DFT results

With rigid-ion Morse (force field), we obtain for ZnSiO3 (Cm) (+2% biaxial strain in the (001) plane, other dimensions held) a strain energy per atom of 9.044 meV/atom and an average in-plane normal stress (+ tensile, − compressive) of 6.890 GPa.

With GGA-PBEsol, we obtain for cubic BaZrO3 ((111) biaxial strain, ε∥ = +2%, ε⊥ = 0) a strain energy per atom of 13.39 meV/atom and an average in-plane normal stress (+ tensile, − compressive) of 7.015 GPa.

Calculations on stannite Cu2ZnSnSe4 ((001) biaxial strain, ε∥ = +2.4%, ε⊥ = 0) with r²SCAN yield a strain energy per atom of 10.58 meV/atom and an average in-plane normal stress (+ tensile, − compressive) of 2.985 GPa.

Calculations on HfGe2TiO8 (Pmm2, orthorhombic) (ε_[010] = +2%, uniaxial) with PET-OMat-S+D3(BJ) (machine-learned potential) yield a strain energy per atom of 2.306 meV/atom and a tension-positive uniaxial stress of 3.306 GPa.

Calculations on Fe3Ni3AlSb (Amm2) (+0.75% biaxial strain in the (001) plane) with SevenNet-l3i5 (machine-learned potential) yield a strain energy per atom of 0.827 meV/atom and an average in-plane normal stress (+ tensile, − compressive) of 1.397 GPa.

With PET-OMAD-S (machine-learned potential), we obtain for δ′-Ti2N (I41/amd) (-2% biaxial strain in the (001) plane) a strain energy per atom of 14.05 meV/atom and an average in-plane normal stress (+ tensile, − compressive) of -9.699 GPa.

With MACE-MPA-0 (machine-learned potential), we obtain for VNbO4 (Pmma) (-1.5% uniaxial strain along [010]) a strain energy per atom of 1.806 meV/atom and a tension-positive uniaxial stress of -2.025 GPa.

With PBE+D3(BJ)-ATM, we obtain for ZrTiS2Se2 (P3m1) (-4.5% biaxial strain in the (0001) plane, other dimensions held) a strain energy per atom of 40.59 meV/atom and an average in-plane normal stress (+ tensile, − compressive) of -7.388 GPa.

Calculations on EuAu2Sn (Fm-3m) (+1.2% biaxial strain in the (110) plane) with MACE-MPA-0 (machine-learned potential) yield a strain energy per atom of 1.298 meV/atom and an average in-plane normal stress (+ tensile, − compressive) of 0.717 GPa.

With GGA-PBEsol, we obtain for H4NF (P63mc) (+2.25% shear strain between [1-100] and [0001]) a strain energy per atom of 0.087 meV/atom and a τ_shear of 0.110 GPa.

With GGA-PBE, we obtain for SnGe (Pmm2) (-1% uniaxial strain along [010]) a strain energy per atom of 0.703 meV/atom and a tension-positive uniaxial stress of -0.729 GPa.

With SevenNet-l3i5 (machine-learned potential), we obtain for In2AlGaMg2O8 (Pm, monoclinic) (ε_[001] = +2%, uniaxial) a strain energy per atom of 2.405 meV/atom and a tension-positive uniaxial stress of 3.278 GPa.